{"formula": "RhAs3 (rhodium triarsenide)", "sg": "Im-3", "xc": "DFT (r2SCAN)", "bulk-to-shear modulus ratio": 1.53, "longitudinal sound velocity vL [km/s]": 5.82, "vt [km/s]": 3.44, "average sound velocity [km/s]": 3.81, "θD [K]": 424, "lower limit of lattice thermal conductivity [W/m-K]": 0.99}